Simulation summary

1. BaSrNiPtPb₆ in Amm2, no. 38: r²SCAN volume 29 Å³ per atom
2. Rh₂O₃ in Pbcn, no. 60: HSE12 theoretical smallest direct gap 3.207 eV [experiment: Rh2O3 (III, Pbca): band gap = 1.2 eV]
3. Si₂Se, neutral antisite Si on the Se sublattice (Si_Se) in a sheet, 24-atom host supercell: optPBE-vdW electron affinity 4.7 eV
4. Hf₂ZnSi, (010)-cut slab, about 9 Å thick, orientation given in the ordered crystal's axes, with gallium in place of the outermost zinc: PBEsol density of states within about 0.2 eV of the Fermi level 0.693 states/eV per atom
5. LaRhGa, (101̄0)-cut slab, about 12 Å thick, orientation given in the ordered crystal's axes, with zirconium in place of the outermost lanthanum: PBEsol work function 3.8 eV
6. LaNiCu₂ in R3m, no. 160, (112̄0)-oriented surface, 6.2 Å slab: LDA density of states within about 0.2 eV of the Fermi level 0.572 states/eV per atom
7. TaWMo₂P₄ in P3m1, no. 156, (112̄0)-oriented surface, 6.4 Å slab: r2SCAN+SOC density of states within about 0.2 eV of the Fermi level 0.763 states/eV per atom
8. NaGaAs in C2/m, no. 12, neutral Ga vacancy defect (Vac_Ga), 36-atom host supercell: r²SCAN mean outward shift of the defect site's first shell of neighbours 0.167 Å, largest shift of a host atom 0.414 Å
9. Cu2P in Fm-3m, (111) surface, 15.6 Å film: MACE-MPA-0 (machine-learned potential) surface energy 0.6 J/m²
10. CsInBr3 in R-3, (10-10) surface, 4.7 Å film: HSE06 theoretical band gap 2.6 eV
11. MgNbPd6 in P4/mmm, Sc substituting for Nb, 1 in 4: r²SCAN lattice constant a 3.946 Å, lattice constant c 7.846 Å, mean distance from the doped site to its 12 nearest neighbours 2.795 Å, change in volume per atom 0.351 %
12. NpAl₄ in Imma, no. 74, In-for-Al substitution (In_Al) (11-fold site), 12.5% In-doped: HSE06 (remark: not the ground state) density of states within about 0.4 eV of the Fermi level 0.305 states/eV per atom, spin polarisation near the Fermi level -0.91 %, net spin moment of the cell 7.989 μB, largest spin moment on one atom 3.606 μB
13. ZrNi₂In₅ in I4/mmm, no. 139, (100)-oriented surface, 6.5 Å slab: PBEsol work function 4.3 eV
14. BaSr₂Hf₃O₉ in P4/mmm, no. 123, neutral Sr self-interstitial (Srᵢ), 30-site supercell, all Δμ = 0 relative to the elemental phases: r²SCAN formation energy 7.6 eV
15. Hf₃ZrCN₂ in R3m, no. 160: MACE-MPA-0 (machine-learned potential) bulk modulus 214 GPa
16. Ga₃NAsSb in Cm, no. 8: HSE06 density of states within about 0.2 eV of the Fermi level 0.064 states/eV per atom
17. Ta2W3C5 in P-6m2: LDA (VWN) density of states within about 0.4 eV of the Fermi level 0.421 states/eV per atom
18. La₄AgZn₃ in P4/mmm, no. 123, Pd-for-Ag substitution (Pd_Ag), on 1 of 4 sublattice sites: HSE06 substitution energy -1.2 eV
19. Pd₂NiAu in R3̄m, no. 166, (101̄0)-oriented surface, 5.6 Å slab: HSE06 work function 4.8 eV
20. InGa3Se3S in Pm, sheet, 2 layers: LDA mean electron effective mass 0.16 electron masses
21. Zn₁₂SiGe₅O₂₄ in P1, no. 1: PBEsol mean electron effective mass 0.29 electron masses
22. B₂TeSeS₂ in P1̄, no. 2: HSE06+D3 volume 26 Å³ per atom
23. Ni₈CuAu₂ in C2/m, no. 12: EAM (force field) bulk modulus 146 GPa
24. Ca₄IrO₆ in R3̄c, no. 167, Al-for-Ir substitution (Al_Ir), on 1 of 4 sublattice sites: PBEsol net spin moment of the cell 4 μB, largest spin moment on one atom 0.648 μB